1. CdInAlO$_{4}$ (P4$_{1}$22): r²SCAN heat of formation -2.20 eV atom⁻¹
2. SrBr$_{2}$ (Pa-3): r2SCAN+rVV10 heat of formation -2.38 eV atom⁻¹; vs experiment: SrBr2 (P4/n): formation enthalpy = -717.6 kJ/mol, or -2.479 eV/atom (298 K)